{"compound": "Ca4Zr3IrV8O32", "space_group": "C2", "method": "DFT (r2SCAN)", "modulus of rigidity [GPa]": 49, "Young's modulus [GPa]": 132}
{"compound": "rock-salt HgTe", "space_group": "Fm-3m", "method": "r2SCAN+rVV10", "bulk elastic modulus [GPa]": 59, "experiment": "HgTe (cubic ZnS type, F-43m): bulk modulus = 44 GPa (mean cation polyhedral modulus, equals crystal's by symmetry)"}
{"compound": "α2-Ti3Al(0001) surface", "method": "DFT (r2SCAN)", "surface energy γ [J/m^2]": 2.18}
{"compound": "GaSiS", "space_group": "R-3m", "system": "neutral S vacancy", "method": "hybrid DFT (HSE06)", "vacancy-induced Δμ_tot [μB]": 0.00}
{"compound": "AgSn2Se3(11-1) surface", "space_group": "C2/m", "method": "r2SCAN+rVV10", "E_vac − E_F [eV]": 4.73}
{"compound": "ThPt2Si2(101) surface", "space_group": "P4/nmm", "method": "DFT (r2SCAN)", "surface energy γ [J/m^2]": 1.68}
{"compound": "Ga2SiS", "space_group": "I-42d", "method": "HSE06 with spin-orbit coupling where it matters, averaged at 300 K, over all directions", "direction-averaged hole mass from HSE06 [m_e]": 0.76}
{"compound": "Y2CdGe2", "space_group": "Cmmm", "method": "DFT (r2SCAN)", "volume per atom [Å³/atom]": 23.0}